{"compound": "atomic H coadsorbed with 5.9 preadsorbed Si atoms per nm² on Ru(10-15)", "system": "1.35 nm² cell", "method": "r2SCAN+rVV10//rev-vdW-DF2", "remark": "the same calculation in rev-vdW-DF2 missed its lab check on clean surfaces", "reaction energy of formation from gaseous H2 [eV]": -0.72, "shift in adsorption energy vs. the clean surface (positive if weaker) [eV]": 0.04}
{"compound": "Si-site vacancy in the interface region of SiO2 on a 4H-SiC(1-100) substrate", "system": "3.7 Å into the 4H-SiC from interface 1, at a site bonded to 4 C, Fermi level at the VBM of 4H-SiC, against Si", "method": "r²SCAN", "remark": "one site in one model; the defect moves or rebonds away from this site; not checked against measurements", "defect formation energy in charge state +2 [eV]": 4.95, "defect formation energy in charge state +1 [eV]": 5.77, "defect formation energy in charge state 0 [eV]": 7.36}
{"compound": "NH2NH/Ir(100) adsorption system", "method": "optB88-vdW//rev-vdW-DF2", "remark": "the same calculation in rev-vdW-DF2 missed its lab check", "formation energy relative to NH3(g) and H2(g) [eV]": 0.22}
{"compound": "Rh(cyclo[C(CHCH3)CHCHCHCH])/Rh(100)", "method": "r2SCAN+rVV10//rev-vdW-DF2", "remark": "the same calculation in rev-vdW-DF2 missed its lab check; an adsorbate's ring lies on the surface, and has nearly left its metal", "formation energy, ΔE_form, using solid Rh, CH4 gas and H2 gas as references [eV]": 5.75}
{"compound": "O interstitial near the amorphous HfO2/amorphous Al2O3 interface", "system": "3.1 Å into the amorphous HfO2 from interface 1, bonded to 2 Hf + 1 O at charge +2, bonded to 3 Hf at charge -2, Fermi level at the VBM of amorphous HfO2, against O2 molecules", "method": "r²SCAN", "remark": "one site in one model; includes a wider rearrangement of the stack; not checked against measurements", "defect formation energy in charge state -2 [eV]": 1.78}
{"compound": "SiH2I adsorbed on Si-terminated Mo3Si(110) precovered with 3.7 PF3 per nm²", "system": "1.35 nm² cell", "method": "rev-vdW-DF2", "remark": "this method missed its lab check on clean surfaces", "formation energy referenced to gas-phase SiH4, HI and H2 [eV]": -1.67}
{"compound": "CCCC(CF)O adsorbed on Al/Cu-terminated η2-CuAl (001) (b < c < a axis convention)", "method": "RPBE//rev-vdW-DF2", "remark": "the same calculation in rev-vdW-DF2 missed its lab check; the surface itself rearranges", "E_f (vs. CH4(g), H2O(g), HF(g), H2(g)) [eV]": 10.87}
{"compound": "N vacancy near the interface of a Si3N4 layer on the polar faces of Al0.25Ga0.75N", "system": "1.5 Å into the amorphous Si3N4 from interface 1, the metal face, (0001), of Al0.25Ga0.75N against Si3N4, at a site bonded to 1 Ga + 2 Si, Fermi level at the VBM of Al0.25Ga0.75N, against N2 molecules", "method": "HSE", "remark": "one site in one model; the defect moves or rebonds away from this site; not converged with the cell's size; not checked against measurements", "defect formation energy in charge state +1 [eV]": -0.33, "defect formation energy in charge state 0 [eV]": 2.42, "defect formation energy in charge state -1 [eV]": 4.63}